Computed values

[HSE06 with spin–orbit coupling] CuHg2BS4 [I-4], p-type carriers: Seebeck coefficient (1e+18 cm⁻³ doping, 900 K) = 773 μV K⁻¹, Seebeck coefficient (1e+19 cm⁻³ doping, 900 K) = 580 μV K⁻¹, Seebeck coefficient (1e+20 cm⁻³ doping, 900 K) = 384 μV K⁻¹, Seebeck coefficient (1e+21 cm⁻³ doping, 900 K) = 199 μV K⁻¹
[HSE06 with spin–orbit coupling] Tl2HgGeTe4 [I-42m], p-type carriers: Seebeck coefficient (1e+18 cm⁻³ doping, 900 K) = -152 μV K⁻¹, Seebeck coefficient (1e+19 cm⁻³ doping, 900 K) = 29 μV K⁻¹, Seebeck coefficient (1e+20 cm⁻³ doping, 900 K) = 177 μV K⁻¹, Seebeck coefficient (1e+21 cm⁻³ doping, 900 K) = 89 μV K⁻¹
[r2SCAN with spin–orbit coupling] Zn3(AsO4)2·4H2O [P-1], negative charge carriers (e⁻): Seebeck coefficient (1e+18 cm⁻³ doping, 900 K) = -529 μV K⁻¹, Seebeck coefficient (1e+19 cm⁻³ doping, 900 K) = -332 μV K⁻¹, Seebeck coefficient (1e+20 cm⁻³ doping, 900 K) = -152 μV K⁻¹
[r2SCAN with spin–orbit coupling] Sm3AuO6 [P-1], electrons: Seebeck coefficient (1e+18 cm⁻³ doping, 900 K) = -733 μV K⁻¹, Seebeck coefficient (1e+19 cm⁻³ doping, 900 K) = -535 μV K⁻¹, Seebeck coefficient (1e+20 cm⁻³ doping, 900 K) = -336 μV K⁻¹, Seebeck coefficient (1e+21 cm⁻³ doping, 900 K) = -140 μV K⁻¹
[HSE06 with spin–orbit coupling] Sn2Te5 [C2/m], negative charge carriers (e⁻): Seebeck coefficient (1e+18 cm⁻³ doping, 900 K) = 30 μV K⁻¹, Seebeck coefficient (1e+19 cm⁻³ doping, 900 K) = -254 μV K⁻¹, Seebeck coefficient (1e+20 cm⁻³ doping, 900 K) = -219 μV K⁻¹, Seebeck coefficient (1e+21 cm⁻³ doping, 900 K) = -107 μV K⁻¹
[r2SCAN with spin–orbit coupling] KY(BH4)4 [Cmcm], holes: Seebeck coefficient (1e+18 cm⁻³ doping, 900 K) = 829 μV K⁻¹, Seebeck coefficient (1e+19 cm⁻³ doping, 900 K) = 631 μV K⁻¹, Seebeck coefficient (1e+20 cm⁻³ doping, 900 K) = 432 μV K⁻¹, Seebeck coefficient (1e+21 cm⁻³ doping, 900 K) = 236 μV K⁻¹
[HSE06 with spin–orbit coupling] AuGe2S2 [C2/m], p-type carriers: Seebeck coefficient (1e+18 cm⁻³ doping, 900 K) = 23 μV K⁻¹, Seebeck coefficient (1e+19 cm⁻³ doping, 900 K) = 23 μV K⁻¹, Seebeck coefficient (1e+20 cm⁻³ doping, 900 K) = 23 μV K⁻¹, Seebeck coefficient (1e+21 cm⁻³ doping, 900 K) = 19 μV K⁻¹
[r2SCAN with spin–orbit coupling] HgP2 [P63/mmc], p-type carriers (remark: The undoped crystal's own electrons and holes change the coefficient by 10 μV/K or more up to 10¹⁹ per cm³ at 600 K and up to 10²⁰ at 900 K, and the second set's often at heavier doping and lower temperature too. Those values, of which some even have their sign reversed, hang on the gap, and on giving electrons and holes the same relaxation time. r2SCAN usually makes a gap too narrow. HSE06 gives these bands a gap of 0.27 eV): Seebeck coefficient (1e+18 cm⁻³ doping, 900 K) = -67 μV K⁻¹, Seebeck coefficient (1e+19 cm⁻³ doping, 900 K) = 90 μV K⁻¹, Seebeck coefficient (1e+20 cm⁻³ doping, 900 K) = 294 μV K⁻¹, Seebeck coefficient (1e+21 cm⁻³ doping, 900 K) = 179 μV K⁻¹
[r2SCAN with spin–orbit coupling] C6H12Cl2GeSe2 [Cmc21], negative charge carriers (e⁻): Seebeck coefficient (1e+18 cm⁻³ doping, 900 K) = -737 μV K⁻¹, Seebeck coefficient (1e+19 cm⁻³ doping, 900 K) = -538 μV K⁻¹, Seebeck coefficient (1e+20 cm⁻³ doping, 900 K) = -340 μV K⁻¹, Seebeck coefficient (1e+21 cm⁻³ doping, 900 K) = -147 μV K⁻¹
[HSE06 with spin–orbit coupling] Ca2P2O7 [P21/c], electrons: Seebeck coefficient (1e+18 cm⁻³ doping, 900 K) = -548 μV K⁻¹, Seebeck coefficient (1e+19 cm⁻³ doping, 900 K) = -352 μV K⁻¹, Seebeck coefficient (1e+20 cm⁻³ doping, 900 K) = -166 μV K⁻¹
[HSE06 with spin–orbit coupling] CoAuSe2 [R-3m], electrons: Seebeck coefficient (1e+18 cm⁻³ doping, 900 K) = -97 μV K⁻¹, Seebeck coefficient (1e+19 cm⁻³ doping, 900 K) = -227 μV K⁻¹, Seebeck coefficient (1e+20 cm⁻³ doping, 900 K) = -314 μV K⁻¹, Seebeck coefficient (1e+21 cm⁻³ doping, 900 K) = -155 μV K⁻¹
[HSE06 with spin–orbit coupling] IrAsS4 [C2/m], p-type carriers: Seebeck coefficient (1e+18 cm⁻³ doping, 900 K) = 369 μV K⁻¹, Seebeck coefficient (1e+19 cm⁻³ doping, 900 K) = 589 μV K⁻¹, Seebeck coefficient (1e+20 cm⁻³ doping, 900 K) = 399 μV K⁻¹, Seebeck coefficient (1e+21 cm⁻³ doping, 900 K) = 206 μV K⁻¹
[HSE06 with spin–orbit coupling] GeTe2 [I-42d], holes: Seebeck coefficient (1e+18 cm⁻³ doping, 900 K) = 134 μV K⁻¹, Seebeck coefficient (1e+19 cm⁻³ doping, 900 K) = 376 μV K⁻¹, Seebeck coefficient (1e+20 cm⁻³ doping, 900 K) = 224 μV K⁻¹, Seebeck coefficient (1e+21 cm⁻³ doping, 900 K) = 101 μV K⁻¹
[r2SCAN with spin–orbit coupling] CaYAlO4 [I4mm], electrons: Seebeck coefficient (1e+18 cm⁻³ doping, 900 K) = -572 μV K⁻¹, Seebeck coefficient (1e+19 cm⁻³ doping, 900 K) = -374 μV K⁻¹, Seebeck coefficient (1e+20 cm⁻³ doping, 900 K) = -187 μV K⁻¹
[r2SCAN with spin–orbit coupling] PrAuGe [P63mc], p-type carriers (remark: The undoped crystal's own electrons and holes change the coefficient by 10 μV/K or more up to 10²¹ per cm³ at 300 K, up to 10²¹ at 600 K and up to 10²¹ at 900 K, and the second set's often at heavier doping and lower temperature too. Those values, of which some even have their sign reversed, hang on the overlap, and on giving electrons and holes the same relaxation time. r2SCAN can close a real gap. In the DFT code and without spin-orbit coupling, HSE06 gives these bands no gap): Seebeck coefficient (1e+18 cm⁻³ doping, 900 K) = -14 μV K⁻¹, Seebeck coefficient (1e+19 cm⁻³ doping, 900 K) = -14 μV K⁻¹, Seebeck coefficient (1e+20 cm⁻³ doping, 900 K) = -13 μV K⁻¹, Seebeck coefficient (1e+21 cm⁻³ doping, 900 K) = 2 μV K⁻¹
[r2SCAN with spin–orbit coupling] Ba2ZnSbN [P21/m], p-type carriers (remark: The undoped crystal's own electrons and holes change the coefficient by 10 μV/K or more up to 10¹⁸ per cm³ at 600 K and up to 10¹⁹ at 900 K, and the second set's often at heavier doping and lower temperature too. Those values hang on the gap, and on giving electrons and holes the same relaxation time. r2SCAN usually makes a gap too narrow. HSE06 gives these bands a gap of 0.96 eV): Seebeck coefficient (1e+18 cm⁻³ doping, 900 K) = 236 μV K⁻¹, Seebeck coefficient (1e+19 cm⁻³ doping, 900 K) = 346 μV K⁻¹, Seebeck coefficient (1e+20 cm⁻³ doping, 900 K) = 200 μV K⁻¹, Seebeck coefficient (1e+21 cm⁻³ doping, 900 K) = 44 μV K⁻¹
[HSE06 with spin–orbit coupling] MgZn3Se4 [P-43m], negative charge carriers (e⁻): Seebeck coefficient (1e+18 cm⁻³ doping, 900 K) = -398 μV K⁻¹, Seebeck coefficient (1e+19 cm⁻³ doping, 900 K) = -210 μV K⁻¹, Seebeck coefficient (1e+20 cm⁻³ doping, 900 K) = -72 μV K⁻¹
[r2SCAN with spin–orbit coupling] Cs2PtF6 [P-3m1], electrons (remark: The electrons are so heavy that they may hop rather than move in bands, which the calculation assumes): Seebeck coefficient (1e+18 cm⁻³ doping, 900 K) = -833 μV K⁻¹, Seebeck coefficient (1e+19 cm⁻³ doping, 900 K) = -634 μV K⁻¹, Seebeck coefficient (1e+20 cm⁻³ doping, 900 K) = -436 μV K⁻¹, Seebeck coefficient (1e+21 cm⁻³ doping, 900 K) = -235 μV K⁻¹
[HSE06 with spin–orbit coupling] Y6Ge3S14 [P3], p-type carriers (remark: The holes are so heavy that they may hop rather than move in bands, which the calculation assumes): Seebeck coefficient (1e+18 cm⁻³ doping, 900 K) = 743 μV K⁻¹, Seebeck coefficient (1e+19 cm⁻³ doping, 900 K) = 544 μV K⁻¹, Seebeck coefficient (1e+20 cm⁻³ doping, 900 K) = 344 μV K⁻¹, Seebeck coefficient (1e+21 cm⁻³ doping, 900 K) = 127 μV K⁻¹
[r2SCAN with spin–orbit coupling] Ag3CrO4Cl [P4/nmm], negative charge carriers (e⁻) (remark: The undoped crystal's own electrons and holes change the coefficient by 10 μV/K or more up to 10¹⁸ per cm³ at 900 K, and the second set's often at heavier doping and lower temperature too. Those values hang on the gap, and on giving electrons and holes the same relaxation time. r2SCAN usually makes a gap too narrow. HSE06 gives these bands a gap of 2.25 eV): Seebeck coefficient (1e+18 cm⁻³ doping, 900 K) = -664 μV K⁻¹, Seebeck coefficient (1e+19 cm⁻³ doping, 900 K) = -573 μV K⁻¹, Seebeck coefficient (1e+20 cm⁻³ doping, 900 K) = -377 μV K⁻¹, Seebeck coefficient (1e+21 cm⁻³ doping, 900 K) = -188 μV K⁻¹
[HSE06 with spin–orbit coupling] LaTiSbO6 [P312], negative charge carriers (e⁻): Seebeck coefficient (1e+18 cm⁻³ doping, 900 K) = -663 μV K⁻¹, Seebeck coefficient (1e+19 cm⁻³ doping, 900 K) = -465 μV K⁻¹, Seebeck coefficient (1e+20 cm⁻³ doping, 900 K) = -272 μV K⁻¹, Seebeck coefficient (1e+21 cm⁻³ doping, 900 K) = -104 μV K⁻¹
[HSE06 with spin–orbit coupling] half-Heusler YAuPb, negative charge carriers (e⁻): Seebeck coefficient (1e+18 cm⁻³ doping, 900 K) = -47 μV K⁻¹, Seebeck coefficient (1e+19 cm⁻³ doping, 900 K) = -50 μV K⁻¹, Seebeck coefficient (1e+20 cm⁻³ doping, 900 K) = -84 μV K⁻¹, Seebeck coefficient (1e+21 cm⁻³ doping, 900 K) = -98 μV K⁻¹
[HSE06 with spin–orbit coupling] KYO2 [R-3m], negative charge carriers (e⁻): Seebeck coefficient (1e+18 cm⁻³ doping, 900 K) = -695 μV K⁻¹, Seebeck coefficient (1e+19 cm⁻³ doping, 900 K) = -497 μV K⁻¹, Seebeck coefficient (1e+20 cm⁻³ doping, 900 K) = -302 μV K⁻¹, Seebeck coefficient (1e+21 cm⁻³ doping, 900 K) = -130 μV K⁻¹
[r2SCAN with spin–orbit coupling] Nb2C [Pnma], p-type carriers (remark: The undoped crystal's own electrons and holes change the coefficient by 10 μV/K or more up to 10²¹ per cm³ at 300 K, up to 10²¹ at 600 K and up to 10²¹ at 900 K, and the second set's often at heavier doping and lower temperature too. Those values, of which some even have their sign reversed, hang on the overlap, and on giving electrons and holes the same relaxation time. r2SCAN can close a real gap): Seebeck coefficient (1e+18 cm⁻³ doping, 900 K) = -49 μV K⁻¹, Seebeck coefficient (1e+19 cm⁻³ doping, 900 K) = -49 μV K⁻¹, Seebeck coefficient (1e+20 cm⁻³ doping, 900 K) = -48 μV K⁻¹, Seebeck coefficient (1e+21 cm⁻³ doping, 900 K) = -34 μV K⁻¹